First-principles data

We ran PBE on a (001) film of ScAg2 (about 14 Å thick, with Au for the outermost Ag) and found that its workfunction is 4.83 eV. When the (010) face of Mn2Fe3 [Fmmm, No. 69] (7.8-Å-thick slab) is calculated with optB88-vdW, the workfunction is 4.73 eV. We ran PBEsol on the (010) face of PtGe2 [Pnnm, No. 58] (6.2-Å-thick slab) and found that its workfunction is 4.64 eV. When the (11-20) surface of NiAs-type PtSb [P63/mmc] (4.2 Å film) is calculated with PBE, the workfunction is 4.05 eV.